Simulation summary

crystal	space group	case	functional	remark	result
monoclinic Ga₂O₃	-	substitutional S on the O site, charge +4, on the O site with 3 Ga at 1.84 to 1.94 Å	DFT-r2SCAN	such values missed their lab check, which had only other elements; metastable, as the same atoms form a lower defect	Ga 2p binding energy shift relative to defect-free bulk in the initial-state approximation (single atom 2.2 Å from the defect centre) 2.31 eV; Ga 2p binding energy shift relative to defect-free bulk in the initial-state approximation (single atom 2.3 Å from the defect centre) 1.99 eV; Ga 2p binding energy shift relative to defect-free bulk in the initial-state approximation (single atom 2.9 Å from the defect centre) 1.66 eV; Ga 2p binding energy shift relative to defect-free bulk in the initial-state approximation (single atom 3.1 Å from the defect centre) 1.72 eV; Ga 2p binding energy shift relative to defect-free bulk in the initial-state approximation (single atom 3.3 Å from the defect centre) 1.62 eV
wurtzite GaN	P63mc	Ca on Ga's site next to Si on Ga's site, charge 0	DFT-r2SCAN	such values missed their lab check, which had only other elements	Ga 2p binding energy shift relative to defect-free bulk in the initial-state approximation (single atom 2.7 Å from the defect centre) 0.11 eV; Ga 2p binding energy shift relative to defect-free bulk in the initial-state approximation (single atom 4.1 Å from the defect centre) 0.24 eV; Ga 2p binding-energy shift from the defect-free crystal in the initial-state approximation (average of 3 atoms 4.2 Å from the defect center) 0.25 eV; Ga 2p binding energy shift relative to defect-free bulk in the initial-state approximation (single atom 4.8 Å from the defect centre) 0.17 eV
GaP	-	Cd-N pair (Cd_Ga–N_P), charge -1	DFT-r2SCAN	such values missed their lab check, which had only other elements; one k-point can split like atoms by about 0.3 eV	Ga 2p binding-energy shift from the defect-free crystal in the initial-state approximation (average of 3 atoms 2.5 Å from the defect center) -0.07 eV; P 2p binding-energy shift from the defect-free crystal in the initial-state approximation (average of 3 atoms 3.2 Å from the defect center) -0.71 eV; P 2p binding-energy shift from the defect-free crystal in the initial-state approximation (average of 5 atoms 3.9 Å from the defect center) -0.24 eV; Ga 2p binding-energy shift from the defect-free crystal in the initial-state approximation (average of 5 atoms 4.1 Å from the defect center) -0.42 eV; P 2p binding-energy shift from the defect-free crystal in the initial-state approximation (average of 3 atoms 4.6 Å from the defect center) -0.26 eV